Task: estimate the mTASK result for the orthorhombic AsSeY(0 1 0) surface in Pnma (slab thickness = 3.9 Å).
Answer: ionization energy 5.2 eV

Task: estimate the BLYP result for tetragonal Cs2Na4Rb2SSe3 in I4mm.
Answer: theoretical electronic band gap 2.1 eV

Task: estimate the MS1 result for a Lu atom occupying a Ba lattice site (Lu_Ba) (8-fold site) in rhombohedral Ba6Ni5O15 (barium nickel oxide) in R32 (on 1 of 6 sublattice sites).
Answer: net magnetic moment of the simulation cell (spin only) 5 Bohr magnetons and largest on-site spin moment 1.904 Bohr magnetons

Q: What does hybrid DFT (HSE06) give for the (110) surface of NaSrAs in F-43m (15.1 Å film)?
A: The conduction band minimum below the vacuum level is 2.5 eV.

Task: estimate the DFT (r2SCAN) result for a neutral Si interstitial in Si5C in P2/m (24-atom cell).
Answer: maximum host-atom displacement 1.185 Å

Q: What does DFT (r2SCAN) give for the orthorhombic Co2GeNi2Si3(1 1 0) surface in Fmm2 (slab thickness = 4.4 Å)?
A: The density of electronic states g(E) within roughly 0.2 eV on either side of the Fermi level is 0.456 states/eV per atom and the largest on-site spin moment is 1.031 Bohr magnetons.

Q: What does sX-LDA give for the rhombohedral Al3In2P4Sb(11-20) surface in R3m (slab thickness = 4.1 Å) (remark: doubtful: it includes the strain energy of another functional's geometry)?
A: The surface energy σ is 0.7 J m⁻².

Q: What does HSE06+D3 give for rhombohedral H2ILa in R-3m?
A: The electron effective mass is 1.46 m_e.

Task: estimate the HSE12 result for a (110) thin film of intermetallic CaPdBi (with a thickness of about 7 Å).
Answer: WF 3.6 eV

Task: estimate the hybrid DFT (HSE06) result for the (11-20) surface of Hf3ZrC2N2 in R3m (6.5 Å film).
Answer: WF 3.2 eV

Q: What does DFT (r2SCAN) give for a Sb atom occupying a Bi lattice site (Sb_Bi) in monoclinic Ag2SnBiTe4 (silver tin bismuth telluride) in P2/m (on 1 of 4 sublattice sites)?
A: The density of electronic states g(E) within roughly 0.4 eV on either side of the Fermi level is 0.273 states/eV per atom.

Q: What does DFT (r2SCAN) give for the L21 Ag2ErIn(1 1 0) surface (slab thickness = 4.9 Å)?
A: The surface energy σ is 1.0 J m⁻².

Q: What does HSE06+D3(BJ) give for a neutral In vacancy in In2Te5 in C2/m (35-atom cell)?
A: The theoretical largest Eg near the Fermi energy is 1.235 eV and the theoretical HOMO-LUMO gap is 0.000 eV.

Task: estimate the r²SCAN+D3(BJ) result for monoclinic intermetallic Sr5Ga2 in C2/c.
Answer: density of electronic states g(E) within roughly 0.4 eV on either side of the Fermi level 0.954 states/eV per atom

Task: estimate the DFT (r2SCAN) result for a N atom occupying a C lattice site (N_C) (next to 6 Nb) in trigonal TaNb2MoC2 (tantalum niobium molybdenum carbide) in P3m1 (on 1 of 8 sublattice sites).
Answer: density of electronic states g(E) within roughly 0.4 eV on either side of the Fermi level 0.376 states/eV per atom

Q: What does DFT (r2SCAN) give for the (11-20) surface of HgZn3STe3 in P3m1 (10.6 Å film)?
A: The ionization energy is 5.3 eV.

Task: estimate the PET-OMAD-S (machine-learned potential) result for Bi substituting for S (site 1 of 2) in Cd5S3Se2 in Immm (1 in 9) (remark: doubtful).
Answer: ΔE_sub 2.4 eV

Q: What does vdW-DF3-opt2 give for the (110) surface of Pt5Cu in P4/mmm (3.9 Å film)?
A: The WF is 5.9 eV.

Q: What does hybrid DFT (HSE06) give for neutral interstitial N (N_i) in monoclinic La2Cr2C3 (lanthanum chromium carbide) in C2/m (supercell of 28 atoms)?
A: The density of electronic states g(E) within roughly 0.4 eV on either side of the Fermi level is 0.430 states/eV per atom.

Q: What does MVS give for the neutral S vacancy (V_S) in cubic ZrAg3S4 (zirconium silver sulfide) in P-43m (supercell of 32 atoms)?
A: The density of electronic states g(E) within roughly 0.4 eV on either side of the Fermi level is 0.523 states/eV per atom.

Task: estimate the DFT-PBEsol result for the monoclinic Al2NP(0 1 0) surface in Cm (slab thickness = 15.6 Å).
Answer: theoretical smallest direct gap 2.457 eV

Task: estimate the DFT-PBEsol result for the neutral F vacancy (V_F) (site 2 of 2) in rhombohedral Rb3BiF6 (rubidium bismuth fluoride) in R3 (supercell of 30 atoms).
Answer: net magnetic moment of the simulation cell (spin only) 1 Bohr magnetons and largest on-site spin moment 0.164 Bohr magnetons

Q: What does DFT (r2SCAN) give for a Zn atom occupying a Cu lattice site (Zn_Cu) in rhombohedral KNa2Cu3P2 (potassium sodium copper phosphide) in R-3m (on 1 of 12 sublattice sites)?
A: The ΔE_sub is 0.5 eV.

Task: estimate the DFT (LDA) result for the neutral La vacancy (V_La) in tetragonal La2Pd3RuGe4 (lanthanum palladium ruthenium germanide) in P-4m2 (supercell of 30 atoms).
Answer: density of electronic states g(E) within roughly 0.4 eV on either side of the Fermi level 0.506 states/eV per atom